Simulation summary

Crystal	Symmetry	Method	Strongest infrared line [cm-1]	Strongest infrared line's intensity [km/mol]	Total infrared intensity [km/mol]	Highest polar longitudinal frequency [cm-1]
Mg4As2O	I4/mmm	r2SCAN	130	1332	5422	560
silver orthotellurate	R-3	r2SCAN	399	1938	5940	599